DFT results

clean Cu(111), surface Cu atom (bonded to 9 Cu, and to C and Al of the adsorbate; 0.3 Å above the adsorbate-free surface's top heavy atom) beside intact adsorbed AlEt3, areal coverage of 1.14 per square nanometer; r2SCAN+rVV10; shortest bond length Cu-Cu: 2.55 Å; longest bond length Cu-Cu: 2.70 Å; bond length Cu-C (to the adsorbate): 2.16 Å; bond length Cu-Al (to the adsorbate): 2.53 Å